compound  system  functional  remark  result
bare Mo(110)  reaction Si(OH)(OtBu)3 → Si(OH)(OtBu)2* + OtBu* (Si(OH)(OtBu)3 = tris(tert-butoxy)(hydroxy)silane) at a full inhibitor layer of aniline (bound by aniline → C6H6N* + ½ H2; 2.6 per nm²), less one molecule per cell,, 1.54 nm² cell, gas at 10 Pa  transition-state theory on rev-vdW-DF2//r2SCAN+rVV10  not checked against measurements; with estimated vibrations  log10 of the rate constant of the reaction from the adsorbed state in s⁻¹ (250 °C) -12.2
amorphous SiO<sub>2</sub> surface with an OH density of 4.1 nm⁻²  reaction O-H* + Ru(EtCp)2 → O-Ru(EtCp)* + EtCpH (Ru(EtCp)2 = bis(ethylcyclopentadienyl)ruthenium) at a full inhibitor layer of phenol (bound by phenol + OH* → C6H5O* + H2O; 4.1 per nm²), less one molecule per cell,, 1.45 nm² supercell, gas pressure 10 Pa  transition-state theory on optB88-vdW//r2SCAN+rVV10  not checked against measurements; from a constrained structure, not a true saddle; one patch of a glass that a learned potential made; the slab has a lower form; with estimated vibrations  log10 of the rate constant of the reaction from the adsorbed state in s⁻¹ (250 °C) -46.6
clean NiAl (110) facet  reaction BuSH → SH* + C4H9* (BuSH = butanethiol), 0.92 nm² supercell, gas pressure 10 Pa  transition-state theory on rev-vdW-DF2//r2SCAN+rVV10  this method missed its lab check on sticking probabilities; with estimated vibrations  log10 of the rate constant of the reaction from the adsorbed state in s⁻¹ (250 °C) 2.4
bare NiSi(010), in the setting Pnma, whose b is the shortest axis  reaction Ru(EtCp)2 → Ru(EtCp)* + EtCp* (Ru(EtCp)2 = bis(ethylcyclopentadienyl)ruthenium) at a full inhibitor layer of butanethiol (bound by BuSH → C4H9S* + H*; 4.4 per nm²), less one molecule per cell,, 1.13 nm² cell, gas at 10 Pa  transition-state theory on rev-vdW-DF2//r2SCAN+rVV10  not checked against measurements; from a constrained structure, not a true saddle; the reference layer relaxed to a lower form; the slab has a lower form; with estimated vibrations  log10 of the rate constant of the reaction from the adsorbed state in s⁻¹ (250 °C) -28.9
amorphous HfO2 with 6.7 F per nm²  reaction Hf(MeCp)2Me(OMe) → Hf(MeCp)2(OMe)* + Me* (Hf(MeCp)2Me(OMe) = methoxo(methyl)bis(methylcyclopentadienyl)hafnium), 1.19 nm² cell, gas at 10 Pa  transition-state theory on HSE06-D3(BJ)//r2SCAN+rVV10  r2SCAN+rVV10 missed its lab check on sticking probabilities; a lower path may exist; crowded by its periodic images; one patch of a glass that a learned potential made; the slab has a lower form  log10 of the rate constant of the reaction from the adsorbed state in s⁻¹ (250 °C) 5.0
amorphous InGaZnO<sub>4</sub> surface with an OH density of 6.9 nm⁻²  reaction [C6H5N]H* + Ru(EtCp)2 → [C6H5N]Ru(EtCp)* + EtCpH (Ru(EtCp)2 = bis(ethylcyclopentadienyl)ruthenium) at a full inhibitor layer of aniline (bound by aniline + OH* → C6H6N* + H2O; 4.3 per nm²), 1.16 nm² supercell, gas pressure 10 Pa  transition-state theory on HSE06-D3(BJ)//r2SCAN+rVV10  not checked against measurements; from a constrained structure, not a true saddle; its electronic state is in doubt; one patch of a glass that a learned potential made; the slab has a lower form; with estimated vibrations  log10 of the rate constant of the reaction from the adsorbed state in s⁻¹ (250 °C) -54.4
clean copper (111) surface  reaction Ru(tmm)(CO)3 → Ru(tmm)(CO)2* + CO* (Ru(tmm)(CO)3 = tricarbonyl(trimethylenemethane)ruthenium) at a full inhibitor layer of butanethiol (bound by BuSH → C4H9S* + ½ H2; 6.1 per nm²), less one molecule per cell,, 1.48 nm² supercell, gas pressure 10 Pa  transition-state theory on rev-vdW-DF2//r2SCAN+rVV10  not checked against measurements; from a constrained structure, not a true saddle; the inhibitors move aside, over an unknown barrier; with estimated vibrations  log10 of the rate constant of the reaction from the adsorbed state in s⁻¹ (250 °C) -16.5
clean tungsten (110) surface  reaction [C2H5S]* + HfCl4 → Cl* + [C2H5S]HfCl3* at a full inhibitor layer of ethanethiol (bound by EtSH → C2H5S* + ½ H2; 6.1 per nm²), less one molecule per cell,, 1.48 nm² supercell, gas pressure 10 Pa  transition-state theory on optB88-vdW//r2SCAN+rVV10  not checked against measurements; from a constrained structure, not a true saddle; the top may be a constrained point on the way into the layer; with estimated vibrations  log10 of the rate constant of the reaction from the adsorbed state in s⁻¹ (250 °C) 6.9
β-Si3N4(0001) with 6.0 OH and 6.0 NH per nm², carrying the product of O-H* + Mo(PhEt)2 → O-Mo(PhEt)(PhEt·H)*  reaction Mo(PhEt)(PhEt·H)* + H2 → Mo(PhEt·H)(H2)* + PhEt (with the co-reactant's H-H bond parted), 1.50 nm² cell, gas at 10 Pa  transition-state theory on rev-vdW-DF2//r2SCAN+rVV10  not checked against measurements; a lower path may exist; from a constrained structure, not a true saddle; the products lie above the transition state; the reference surface relaxed to a lower form; the slab has a lower form; the surface rearranged as it relaxed; with estimated vibrations  log10 of the rate constant of the reaction from the adsorbed state in s⁻¹ (250 °C) -0.3
TiN(111) covered by a complete O layer continuing the N sublattice, with H on one third of the O atoms  reaction Ru(C6H6)(chd) → Ru(C6H6)* + chd (Ru(C6H6)(chd) = (benzene)(1,3-cyclohexadiene)ruthenium), 0.93 nm² supercell, gas pressure 10 Pa  transition-state theory on rev-vdW-DF2//r2SCAN+rVV10  this method missed its lab check on sticking probabilities; crowded by its periodic images; its electronic state is in doubt; with estimated vibrations  log10 of the rate constant of the reaction from the adsorbed state in s⁻¹ (250 °C) -13.0
clean ruthenium (0001) surface  reaction Si(OH)(OtBu)3 → Si(OH)(OtBu)2* + OtBu* (Si(OH)(OtBu)3 = tris(tert-butoxy)(hydroxy)silane) at a full inhibitor layer of butanethiol (bound by BuSH → C4H9S* + ½ H2; 5.7 per nm²), less one molecule per cell,, 1.57 nm² supercell, gas pressure 10 Pa  transition-state theory on optB88-vdW//r2SCAN+rVV10  not checked against measurements; from a constrained structure, not a true saddle; with estimated vibrations  log10 of the rate constant of the reaction from the adsorbed state in s⁻¹ (250 °C) -55.5
amorphous Al<sub>2</sub>O<sub>3</sub> surface with an OH density of 7.2 nm⁻²  reaction O-H* + MoCl5 → O-MoCl4* + HCl at a full inhibitor layer of pinacolborane (bound by HBpin + H* → BC6H12O2* + H2; 2.7 per nm²), less one molecule per cell,, 1.11 nm² supercell, gas pressure 10 Pa  transition-state theory on HSE06-D3(BJ)//r2SCAN+rVV10  not checked against measurements; one patch of a glass that a learned potential made; the slab has a lower form; with estimated vibrations  log10 of the rate constant of the reaction from the adsorbed state in s⁻¹ (400 °C) 5.3
H-capped germanium (100)-(2×1) surface, one H on each atom of the dimers  reaction Ge-H* + Si2H6 → Ge-SiH3* + SiH4, 1.28 nm² supercell, gas pressure 10 Pa  transition-state theory on HSE06-D3(BJ)//r2SCAN+rVV10  r2SCAN+rVV10 missed its lab check on sticking probabilities; other bonds change too; with estimated vibrations  log10 of the rate constant of the reaction from the adsorbed state in s⁻¹ (250 °C) -6.7
a-WO<sub>3</sub> with 4.1 OH/nm² (W native oxide model)  reaction C6H11* + H2 → C6H12 + H* at a full inhibitor layer of 3-hexyne (bound by hexyne + H* → C6H11*; 2.7 per nm²), 1.46 nm² supercell, gas pressure 10 Pa  transition-state theory on optB88-vdW//r2SCAN+rVV10  r2SCAN+rVV10 missed its lab check on layers' densities and losses; an approximate top, which may be no true saddle; one patch of a glass that a learned potential made; with estimated vibrations  log10 of the rate constant of the reaction from the adsorbed state in s⁻¹ (250 °C) -13.1
Cu<sub>2</sub>O(100) with bridging OH at an areal density of 5.6/nm², standing in for copper's native oxide  reaction O-H* + MoO2(acac)2 → O-MoO(OH)(acac)2* (MoO2(acac)2 = bis(acetylacetonato)dioxomolybdenum), 1.43 nm² supercell, gas pressure 10 Pa  transition-state theory on rev-vdW-DF2//r2SCAN+rVV10  this method missed its lab check on sticking probabilities; a higher saddle may lie on the way; an unconfirmed saddle; crowded by its periodic images; from a constrained structure, not a true saddle; with estimated vibrations  log10 of the rate constant of the reaction from the adsorbed state in s⁻¹ (250 °C) 3.2
hydroxylated m-ZrO<sub>2</sub>(-111) surface (4.5 bridging OH/nm²)  reaction O-[C4H12NSi]* + MoO2Cl2 → O-MoOCl2(O[C4H12NSi])* at a full inhibitor layer of bis(dimethylamino)dimethylsilane (bound by SiMe2(NMe2)2 + H* → SiC4H12N* + C2H7N; 2.3 per nm²), 1.33 nm² supercell, gas pressure 10 Pa  transition-state theory on HSE06-D3(BJ)//r2SCAN+rVV10  not checked against measurements; from a constrained structure, not a true saddle; the reference layer relaxed to a lower form; the top may be a constrained point on the way into the layer; with estimated vibrations  log10 of the rate constant of the reaction from the adsorbed state in s⁻¹ (400 °C) -0.8